Simulation summary

* amorphous InGaZnO4, O atom (bonded to 1 Ga and 3 Zn; 2.66 Å from the defect) at an O vacancy (charge 0; the missing O was bonded to 2 In and 2 Zn; nearest metals In at 1.4 Å, Zn at 1.8 Å, In at 2.4 Å, Zn at 2.8 Å and In at 3.8 Å): LAK on r2SCAN geometries (remark: such values missed their lab check; a learned potential made the glass) quadrupole coupling C_Q of ¹⁷O -2.66 MHz